Relaxed structures from a DFT study of RuCl2(CO)3 adsorbed on Ru(0001) precovered with 3.9 C2H5 per nm²

They can include metastable forms and reference structures, such as a clean host or a free molecule. Learned potentials proposed many of the starting structures, and made any amorphous part.

A slab (C11Cl2H20O3Ru65), relaxed in rev-vdW-DF2 with the first 32 atoms held:
101
Lattice="10.8425 0 0 -5.4212 9.3898 0 0 0 25" pbc="T T F"
Ru 0 1.565 6
Ru 2.711 1.565 6
Ru 5.421 1.565 6
Ru 8.132 1.565 6
Ru -1.355 3.912 6
Ru 1.355 3.912 6
Ru 4.066 3.912 6
Ru 6.777 3.912 6
Ru -2.711 6.26 6
Ru 0 6.26 6
Ru 2.711 6.26 6
Ru 5.421 6.26 6
Ru -4.066 8.607 6
Ru -1.355 8.607 6
Ru 1.355 8.607 6
Ru 4.066 8.607 6
Ru 1.355 0.783 8.138
Ru 4.066 0.783 8.138
Ru 6.777 0.783 8.138
Ru 9.487 0.783 8.138
Ru 0 3.13 8.138
Ru 2.711 3.13 8.138
Ru 5.421 3.13 8.138
Ru 8.132 3.13 8.138
Ru -1.355 5.477 8.138
Ru 1.355 5.477 8.138
Ru 4.066 5.477 8.138
Ru 6.777 5.477 8.138
Ru -2.711 7.825 8.138
Ru 0 7.825 8.138
Ru 2.711 7.825 8.138
Ru 5.421 7.825 8.138
Ru -1.346 3.933 10.241
Ru 5.418 6.236 10.229
Ru 0.016 1.553 10.27
Ru 2.706 1.552 10.266
Ru 5.417 1.576 10.267
Ru 8.147 1.557 10.272
Ru 1.368 3.888 10.27
Ru 4.066 3.908 10.253
Ru 6.771 3.916 10.262
Ru -2.693 6.259 10.255
Ru 0.001 6.279 10.266
Ru 2.721 6.274 10.271
Ru -4.064 8.615 10.25
Ru -1.338 8.602 10.3
Ru 1.363 8.598 10.303
Ru 4.07 8.617 10.267
Ru 4.068 0.8 12.32
Ru 6.763 0.81 12.323
Ru 5.45 3.083 12.346
Ru -0.011 3.15 12.315
Ru 2.741 3.192 12.337
Ru 8.159 3.17 12.288
Ru 4.06 5.415 12.321
Ru 1.361 5.48 12.302
Ru 6.76 5.509 12.306
Ru -2.701 7.791 12.329
Ru 5.434 7.85 12.257
Ru 9.483 0.823 12.434
Ru -1.347 5.451 12.361
Ru -0.016 7.844 12.422
Ru 2.742 7.814 12.372
Ru 1.369 0.79 12.497
H 8.579 3.433 14.134
C -1.366 4.164 14.057
C 5.709 2.083 14.226
H -0.468 3.427 14.158
C 3.094 4.273 14.19
H 6.548 1.305 14.255
H 3.954 5.011 14.311
H 1.155 5.428 14.316
Cl 6.866 6.858 14.344
C 1.476 1.04 14.535
C 9.389 1.038 14.535
H 4.789 1.497 14.467
C 0.088 8.074 14.596
Ru 5.369 9.072 14.581
H 3.482 3.377 14.694
Cl 3.359 7.605 14.725
H 0.9 8.792 14.767
C 1.874 4.794 14.918
H 0.502 7.103 14.897
H -1.625 9.329 15.186
O 8.713 1.615 15.332
O 2.1 1.654 15.343
H 6.934 3.555 15.296
H 1.279 3.953 15.294
C 6.014 2.979 15.437
C -1.412 4.803 15.454
H -1.842 7.612 15.515
C -1.097 8.414 15.484
H 5.201 3.692 15.624
H -2.375 5.307 15.604
H -0.621 5.549 15.59
H 2.14 5.458 15.757
H -1.306 4.031 16.235
H 6.139 2.365 16.344
H -0.745 8.578 16.521
C -5.204 9.1 16.493
O -5.024 9.192 17.627

A slab (C11Cl2H20O3Ru65), relaxed in rev-vdW-DF2 with the first 32 atoms held:
101
Lattice="10.8425 0 0 -5.4212 9.3898 0 0 0 25" pbc="T T F"
Ru 0 1.565 6
Ru 2.711 1.565 6
Ru 5.421 1.565 6
Ru 8.132 1.565 6
Ru -1.355 3.912 6
Ru 1.355 3.912 6
Ru 4.066 3.912 6
Ru 6.777 3.912 6
Ru -2.711 6.26 6
Ru 0 6.26 6
Ru 2.711 6.26 6
Ru 5.421 6.26 6
Ru -4.066 8.607 6
Ru -1.355 8.607 6
Ru 1.355 8.607 6
Ru 4.066 8.607 6
Ru 1.355 0.783 8.138
Ru 4.066 0.783 8.138
Ru 6.777 0.783 8.138
Ru 9.487 0.783 8.138
Ru 0 3.13 8.138
Ru 2.711 3.13 8.138
Ru 5.421 3.13 8.138
Ru 8.132 3.13 8.138
Ru -1.355 5.477 8.138
Ru 1.355 5.477 8.138
Ru 4.066 5.477 8.138
Ru 6.777 5.477 8.138
Ru -2.711 7.825 8.138
Ru 0 7.825 8.138
Ru 2.711 7.825 8.138
Ru 5.421 7.825 8.138
Ru 1.354 3.906 10.242
Ru -2.722 6.249 10.248
Ru 2.697 6.245 10.247
Ru -1.339 8.62 10.232
Ru 0.024 1.562 10.284
Ru 2.703 1.551 10.273
Ru 5.44 1.567 10.264
Ru 8.115 1.556 10.274
Ru -1.335 3.905 10.27
Ru 4.093 3.909 10.275
Ru 6.78 3.922 10.266
Ru 0.008 6.244 10.254
Ru 5.437 6.253 10.271
Ru -4.078 8.599 10.267
Ru 1.347 8.615 10.284
Ru 4.071 8.601 10.283
Ru 4.105 0.817 12.316
Ru 9.508 0.797 12.308
Ru 2.698 3.123 12.309
Ru 5.372 3.076 12.347
Ru 8.15 3.129 12.313
Ru -1.333 5.484 12.318
Ru 4.035 5.472 12.321
Ru -2.741 7.79 12.264
Ru -0.046 7.809 12.312
Ru 2.681 7.784 12.301
Ru 6.791 0.733 12.405
Ru 1.376 0.755 12.38
Ru -0.061 3.111 12.365
Ru 1.373 5.474 12.351
Ru 5.371 7.805 12.443
Ru 6.772 5.457 12.497
C -1.184 2.553 14.099
C 2.426 6.107 14.089
C 4.511 2.27 14.163
H 8.549 2.884 14.179
H 3.521 5.739 14.186
H 2.558 7.247 14.18
H 4.285 1.155 14.265
H 9.6 1.427 14.261
H 2.488 3.291 14.324
Cl -1.244 6.891 14.343
C 6.728 5.192 14.524
C 5.095 7.764 14.538
C 7.134 0.583 14.559
Ru -3.865 7.236 14.596
H 8.158 0.202 14.684
H 5.463 2.353 14.706
Cl 1.767 0.354 14.752
H 7.167 1.651 14.831
C 3.438 3.043 14.895
H 3.85 3.996 15.246
O 6.663 4.31 15.323
O 4.249 8.054 15.329
C -0.605 3.094 15.414
H -0.608 4.192 15.414
H 0.948 8.136 15.441
H 5.195 0.06 15.51
C 1.832 5.756 15.464
H 0.423 2.735 15.559
H 1.744 4.676 15.607
H 0.825 6.176 15.568
C 0.847 9.218 15.557
H 3.047 2.476 15.758
H -1.207 2.745 16.27
H 2.462 6.169 16.27
C -3.854 7.002 16.509
H 6.604 0.075 16.581
O -3.917 6.814 17.644

A slab (C11Cl2H20O3Ru65), relaxed in rev-vdW-DF2 with the first 32 atoms held:
101
Lattice="10.8425 0 0 -5.4212 9.3898 0 0 0 25" pbc="T T F"
Ru 0 1.565 6
Ru 2.711 1.565 6
Ru 5.421 1.565 6
Ru 8.132 1.565 6
Ru -1.355 3.912 6
Ru 1.355 3.912 6
Ru 4.066 3.912 6
Ru 6.777 3.912 6
Ru -2.711 6.26 6
Ru 0 6.26 6
Ru 2.711 6.26 6
Ru 5.421 6.26 6
Ru -4.066 8.607 6
Ru -1.355 8.607 6
Ru 1.355 8.607 6
Ru 4.066 8.607 6
Ru 1.355 0.783 8.138
Ru 4.066 0.783 8.138
Ru 6.777 0.783 8.138
Ru 9.487 0.783 8.138
Ru 0 3.13 8.138
Ru 2.711 3.13 8.138
Ru 5.421 3.13 8.138
Ru 8.132 3.13 8.138
Ru -1.355 5.477 8.138
Ru 1.355 5.477 8.138
Ru 4.066 5.477 8.138
Ru 6.777 5.477 8.138
Ru -2.711 7.825 8.138
Ru 0 7.825 8.138
Ru 2.711 7.825 8.138
Ru 5.421 7.825 8.138
Ru -1.351 3.932 10.249
Ru 5.42 6.237 10.236
Ru 0.001 6.267 10.236
Ru 0.012 1.556 10.26
Ru 2.706 1.559 10.27
Ru 5.422 1.584 10.272
Ru 8.14 1.566 10.284
Ru 1.374 3.886 10.27
Ru 4.073 3.885 10.272
Ru 6.768 3.913 10.291
Ru -2.693 6.261 10.255
Ru 2.718 6.276 10.261
Ru -4.061 8.625 10.257
Ru -1.339 8.595 10.27
Ru 1.372 8.588 10.281
Ru 4.071 8.622 10.263
Ru 4.08 0.778 12.31
Ru 6.775 0.757 12.31
Ru -0.015 3.157 12.324
Ru 8.148 3.172 12.312
Ru 1.373 5.48 12.293
Ru 4.069 5.451 12.294
Ru 6.775 5.525 12.317
Ru -2.698 7.797 12.32
Ru 5.436 7.866 12.265
Ru 9.486 0.83 12.434
Ru 2.7 3.212 12.381
Ru 5.457 3.153 12.411
Ru -1.326 5.462 12.351
Ru 2.747 7.825 12.377
Ru -0.009 7.892 12.363
Ru 1.378 0.782 12.511
C -1.256 4.22 14.081
C 2.577 4.526 14.078
H 1.764 5.387 14.105
C -0.038 9.168 14.083
H 6.34 0.394 14.232
H 4.55 0.568 14.187
H -0.422 3.405 14.165
H 8.636 3.601 14.228
H 3.524 5.149 14.221
Cl -3.848 6.993 14.356
C 1.726 0.692 14.495
C 9.356 1.087 14.515
C 5.64 3.008 14.57
Ru 5.315 9.088 14.598
H 6.448 2.286 14.753
H 4.69 2.493 14.786
Cl 3.268 7.645 14.765
O 2.571 0.901 15.309
O 8.667 1.678 15.292
C -1.091 4.948 15.423
H 5.164 5.02 15.373
H -1.152 7.875 15.43
C -0.181 8.385 15.397
H 1.386 3.358 15.492
C 2.34 3.902 15.46
C 5.837 4.165 15.536
H 6.865 4.549 15.5
H -0.13 5.476 15.465
H 0.622 7.644 15.5
H -1.889 5.689 15.564
H 3.13 3.189 15.716
H 2.321 4.689 16.233
H -1.138 4.229 16.26
H -0.126 9.073 16.258
C -5.351 9.312 16.5
H 5.665 3.81 16.569
O 0.17 0.147 17.626

A slab (C11Cl2H20O3Ru65), relaxed in rev-vdW-DF2 with the first 32 atoms held:
101
Lattice="10.8425 0 0 -5.4212 9.3898 0 0 0 25" pbc="T T F"
Ru 0 1.565 6
Ru 2.711 1.565 6
Ru 5.421 1.565 6
Ru 8.132 1.565 6
Ru -1.355 3.912 6
Ru 1.355 3.912 6
Ru 4.066 3.912 6
Ru 6.777 3.912 6
Ru -2.711 6.26 6
Ru 0 6.26 6
Ru 2.711 6.26 6
Ru 5.421 6.26 6
Ru -4.066 8.607 6
Ru -1.355 8.607 6
Ru 1.355 8.607 6
Ru 4.066 8.607 6
Ru 1.355 0.783 8.138
Ru 4.066 0.783 8.138
Ru 6.777 0.783 8.138
Ru 9.487 0.783 8.138
Ru 0 3.13 8.138
Ru 2.711 3.13 8.138
Ru 5.421 3.13 8.138
Ru 8.132 3.13 8.138
Ru -1.355 5.477 8.138
Ru 1.355 5.477 8.138
Ru 4.066 5.477 8.138
Ru 6.777 5.477 8.138
Ru -2.711 7.825 8.138
Ru 0 7.825 8.138
Ru 2.711 7.825 8.138
Ru 5.421 7.825 8.138
Ru 5.426 1.562 10.246
Ru 1.359 3.939 10.246
Ru 0.005 6.265 10.232
Ru 5.422 6.256 10.223
Ru 0.004 1.553 10.262
Ru 2.712 1.557 10.274
Ru 8.135 1.558 10.287
Ru -1.348 3.928 10.277
Ru 4.089 3.896 10.267
Ru 6.771 3.892 10.268
Ru -2.681 6.263 10.286
Ru 2.7 6.268 10.269
Ru -4.06 8.619 10.262
Ru -1.356 8.589 10.288
Ru 1.365 8.595 10.283
Ru 4.07 8.619 10.26
Ru 4.08 0.774 12.325
Ru 6.752 0.778 12.324
Ru 0.032 3.155 12.321
Ru 2.702 3.154 12.29
Ru 8.148 3.164 12.321
Ru 4.062 5.461 12.287
Ru 6.758 5.49 12.261
Ru 5.42 7.889 12.275
Ru 5.413 3.205 12.361
Ru -1.385 5.417 12.401
Ru 1.351 5.444 12.37
Ru -2.734 7.813 12.379
Ru 2.727 7.8 12.37
Ru 0.005 7.889 12.379
Ru 1.356 0.793 12.47
Ru 9.475 0.809 12.474
H 2.382 3.36 14.117
C 1.516 4.143 14.064
C -0.01 9.273 14.073
H 4.502 0.593 14.21
H 6.298 0.615 14.219
H 0.597 3.466 14.208
H 8.08 3.507 14.182
C 5.23 4.334 14.198
C -2.216 4.534 14.227
H 4.279 4.942 14.284
H 6.012 5.097 14.396
H 7.795 5.219 14.436
C 1.553 1 14.527
C 9.231 1.034 14.489
Ru 5.401 9.162 14.61
Cl -3.489 7.528 14.701
Cl 3.482 7.494 14.664
O 2.309 1.5 15.303
O 8.467 1.515 15.268
H 4.389 2.661 15.354
H 6.165 2.794 15.44
C 5.227 3.368 15.396
C 1.712 4.809 15.437
H -0.868 7.781 15.416
C -0.006 8.46 15.379
H 2.736 5.186 15.534
H 0.923 7.881 15.46
H -0.687 3.658 15.568
C -1.46 4.435 15.552
H 1.035 5.66 15.572
H -1.005 5.401 15.804
H 1.538 4.083 16.249
H 5.141 3.937 16.34
H -0.065 9.135 16.251
H -2.172 4.182 16.356
C 10.778 0.07 16.52
O -0.09 0.349 17.636

A slab (C11Cl2H20O3Ru65), relaxed in rev-vdW-DF2 with the first 32 atoms held:
101
Lattice="10.8425 0 0 -5.4212 9.3898 0 0 0 25" pbc="T T F"
Ru 0 1.565 6
Ru 2.711 1.565 6
Ru 5.421 1.565 6
Ru 8.132 1.565 6
Ru -1.355 3.912 6
Ru 1.355 3.912 6
Ru 4.066 3.912 6
Ru 6.777 3.912 6
Ru -2.711 6.26 6
Ru 0 6.26 6
Ru 2.711 6.26 6
Ru 5.421 6.26 6
Ru -4.066 8.607 6
Ru -1.355 8.607 6
Ru 1.355 8.607 6
Ru 4.066 8.607 6
Ru 1.355 0.783 8.138
Ru 4.066 0.783 8.138
Ru 6.777 0.783 8.138
Ru 9.487 0.783 8.138
Ru 0 3.13 8.138
Ru 2.711 3.13 8.138
Ru 5.421 3.13 8.138
Ru 8.132 3.13 8.138
Ru -1.355 5.477 8.138
Ru 1.355 5.477 8.138
Ru 4.066 5.477 8.138
Ru 6.777 5.477 8.138
Ru -2.711 7.825 8.138
Ru 0 7.825 8.138
Ru 2.711 7.825 8.138
Ru 5.421 7.825 8.138
Ru 1.366 3.917 10.225
Ru 0.013 1.581 10.251
Ru 2.703 1.569 10.264
Ru 5.447 1.558 10.251
Ru 8.124 1.561 10.278
Ru -1.337 3.906 10.25
Ru 4.058 3.921 10.283
Ru 6.777 3.899 10.26
Ru 0.027 6.247 10.268
Ru 2.731 6.246 10.285
Ru -2.716 6.265 10.267
Ru 5.431 6.259 10.271
Ru -4.065 8.597 10.28
Ru -1.341 8.595 10.272
Ru 1.36 8.619 10.281
Ru 4.087 8.601 10.28
Ru 1.327 0.802 12.33
Ru 4.08 0.804 12.28
Ru 9.506 0.818 12.305
Ru 0.028 3.098 12.346
Ru 5.403 3.136 12.324
Ru 8.127 3.15 12.31
Ru -1.354 5.445 12.288
Ru 6.768 5.477 12.316
Ru -2.689 7.844 12.335
Ru 0.03 7.771 12.329
Ru 2.723 7.821 12.309
Ru 6.789 0.764 12.383
Ru 2.776 3.093 12.378
Ru 1.348 5.491 12.381
Ru 4.075 5.491 12.358
Ru 5.386 7.827 12.497
H 4.319 1.199 14.07
C -0.026 1.862 14.079
C 3.907 2.295 14.063
H 0.845 1.118 14.225
H 9.905 1.174 14.206
H 4.885 2.884 14.239
H 0.171 7.362 14.245
Cl -2.669 4.647 14.312
C 0.653 6.315 14.26
C 6.835 0.401 14.519
C 5.039 8.043 14.526
H -0.188 5.699 14.618
Cl -2.479 8.078 14.697
H 2.135 8.972 14.674
H 0.421 9.377 14.768
Ru 6.368 6.591 14.895
H 2.617 6.928 15.062
O 4.354 8.689 15.266
H 2.467 1.454 15.437
H 8.203 1.881 15.357
C 3.204 2.267 15.428
H 6.511 2.39 15.411
C -0.044 2.687 15.377
H 0.738 3.455 15.374
C 1.716 6.374 15.355
C 7.178 1.519 15.494
H -1.007 3.197 15.489
C 5.078 5.42 15.498
H 2.038 5.357 15.616
H 2.708 3.211 15.658
O 4.372 4.747 16.13
H 3.929 2.063 16.235
H 0.099 2.038 16.258
H 1.315 6.846 16.271
H 7.103 1.144 16.532
C 6.622 6.944 16.731
O -4.11 7.202 17.851
